monoclinic HfZrTiN3 (hafnium zirconium titanium nitride) in C2, no. 5 / DFT-LDA / density of electronic states g(E) within roughly 0.4 eV on either side of the Fermi level: 0.377 states/eV per atom